Computed values

Formula & Symmetry & Case & Method & Remark & Result \\
\hline
Ag1 Al1 O8 S2 & C2/m & free carriers (electrons) & HSE06 + spin-orbit coupling & - & thermopower at 600 K for a doping level of 1e+18 cm⁻³ -519 μV/K; thermopower at 600 K for a doping level of 1e+19 cm⁻³ -323 μV/K; thermopower at 600 K for a doping level of 1e+20 cm⁻³ -143 μV/K \\
Sr2HoSbO6 & P21/c & at 300 K & r²SCAN & - & median free path of the heat carriers 31 nm; thermal-conductivity-weighted median phonon group velocity 2.9 km s⁻¹; median relaxation time of heat-carrying phonons 10 ps \\
RbZrS2F & P21/m & at 300 K & r²SCAN+rVV10 & - & phonon thermal conductivity (κ$_{ph}$) 1.6 W/m-K; κ$_{lat}$ without phonon-isotope scattering 1.6 W/m-K; lattice thermal conductivity at a crystallite size of 100 nm 1.4 W/m-K; phonon thermal diffusivity D$_{ph}$ 1.0 mm²/s; volumetric heat capacity at constant volume 1.55 MJ/(m³ K); anharmonic linewidth/frequency (heat-capacity-weighted, %) 3.7 \\
ScOF (scandium oxyfluoride) & P2$_1$/c & free carriers (electrons) & r²SCAN + spin-orbit coupling & The electrons are so heavy that they may hop rather than move in bands, which the calculation assumes & thermopower at 900 K for a doping level of 1e+18 cm⁻³ -883 μV/K; thermopower at 900 K for a doping level of 1e+19 cm⁻³ -685 μV/K; thermopower at 900 K for a doping level of 1e+20 cm⁻³ -486 μV/K; thermopower at 900 K for a doping level of 1e+21 cm⁻³ -288 μV/K \\
manganese palladium germanide (MnPdGe) & P$\bar{6}$2m & Mn 2p level, reference: ferromagnetic MnP, in space group 62 & r²SCAN & - & Fermi-referenced E$_B$ 638.87 eV; XPS chemical shift 0.17 eV; initial-state component of the XPS chemical shift -0.20 eV; final-state contribution to the CLS 0.38 eV \\
Cl1 Na3 O4 W1 & P4/nmm & - & r²SCAN & - & vib. free energy (50 K) 54 meV/atom; vib. free energy (100 K) 51 meV/atom; vib. free energy (200 K) 37 meV/atom; vib. free energy (298 K) 13 meV/atom; vib. free energy (600 K) -97 meV/atom; vib. free energy (1000 K) -300 meV/atom \\
Bi2 Ge2 Te5 & R3m & at a temperature of 600 K & r²SCAN+rVV10 & - & cubic anharmonic force as a percentage of the harmonic force at classical thermal displacements 29; four-phonon scattering as a percentage of all scattering of heat-carrying phonons 17; coherence contribution to lattice thermal conductivity in percent 17 \\
Na1 P2 S6 Sc1 & Fdd2 & at a temperature of 600 K & r²SCAN & - & 50% thermal conductivity accumulation frequency 35 cm^-1; 90% thermal conductivity accumulation frequency 98 cm^-1 \\
Ba3MgSb2O9 & P63/mmc & - & r²SCAN & - & energy above the hull (EAH) 0.0 meV/atom; atomization energy per atom 5.10 eV atom⁻¹; mass density 6.36 g/cm^3; heat of formation with spin-orbit effects included -2.528 eV atom⁻¹ \\
Sc2SiS & R-3m & holes & HSE06 + spin-orbit coupling & - & thermopower at 300 K for a doping level of 1e+18 cm⁻³ -4 μV/K; thermopower at 300 K for a doping level of 1e+19 cm⁻³ -4 μV/K; thermopower at 300 K for a doping level of 1e+20 cm⁻³ -4 μV/K; thermopower at 300 K for a doping level of 1e+21 cm⁻³ -2 μV/K \\
intermetallic BaPd & Cmcm & free carriers (electrons) & r²SCAN + spin-orbit coupling & The undoped crystal's own electrons and holes change the coefficient by 10 μV/K or more up to 10²⁰ per cm³ at 300 K, up to 10²⁰ at 600 K and up to 10²¹ at 900 K, and the second set's often at heavier doping and lower temperature too. Those values, of which some even have their sign reversed, hang on the overlap, and on giving electrons and holes the same relaxation time & highest power factor normalised by the relaxation time at 300 K 14 ×10¹⁰ W/(m K² s); highest power factor normalised by the relaxation time at 600 K 33 ×10¹⁰ W/(m K² s); highest power factor normalised by the relaxation time at 900 K 44 ×10¹⁰ W/(m K² s) \\
strontium magnesium oxide (SrMg$_2$O$_3$) & Immm & - & r²SCAN & - & Sr RMS displacement per axis at 298 K 0.081 Å; Mg RMS displacement per axis at 298 K 0.067 Å; O RMS displacement per axis at 298 K 0.077 Å \\
lutetium copper oxide (LuCu$_2$O$_4$) & C2/c & at a temperature of 600 K & r²SCAN & - & lattice contribution to the thermal conductivity parallel to a 6.6 W/m-K; b-axis lattice thermal conductivity 6.7 W/m-K; κ$_L$,c 6.8 W/m-K \\
Ag$_3$AsS$_4$ (silver thioarsenate) & P$\bar{4}$3n & free carriers (electrons) & HSE06 + spin-orbit coupling & - & thermopower at 300 K for a doping level of 1e+18 cm⁻³ -307 μV/K; thermopower at 300 K for a doping level of 1e+19 cm⁻³ -130 μV/K; thermopower at 300 K for a doping level of 1e+20 cm⁻³ -35 μV/K \\
yttrium chromium silicide (YCr$_2$Si$_2$) & I4/mmm & - & r²SCAN & - & Y RMS displacement per axis at 298 K 0.069 Å; Cr RMS displacement per axis at 298 K 0.072 Å; Si RMS displacement per axis at 298 K 0.073 Å \\
strontium nickel oxide (SrNi$_2$O$_4$) & P2$_1$/m & - & r²SCAN+U & - & vib. free energy (50 K) 66 meV/atom; vib. free energy (100 K) 65 meV/atom; vib. free energy (200 K) 57 meV/atom; vib. free energy (298 K) 42 meV/atom; vib. free energy (600 K) -42 meV/atom; vib. free energy (1000 K) -208 meV/atom \\